First-principles data

compound & case & functional & remark & result \\
\hline
W on Ga's site with added H near the interface of amorphous Al2O3 on β-Ga2O3(-201) & 0.3 Å into the β-Ga2O3 from interface 1 & HSE & one site in one model; the passivant doesn't stay bonded at the defect; not checked against measurements & thermodynamic transition level ε(+4/+3) relative to the β-Ga2O3 VBM 2.68 eV; thermodynamic transition level ε(+3/+1) relative to the β-Ga2O3 VBM 3.39 eV \\
an O vacancy with added H near the interface of amorphous SiO2 on β-Ga2O3(-201) & 1.0 Å into the β-Ga2O3 from interface 1 & HSE & one site in one model; one charge is only metastable; the passivant doesn't stay bonded at the defect; its depth differs with its charge; this method missed its lab check & thermodynamic transition level ε(+1/0) relative to the β-Ga2O3 VBM 5.03 eV; thermodynamic transition level ε(+1/-1) relative to the β-Ga2O3 VBM 4.69 eV \\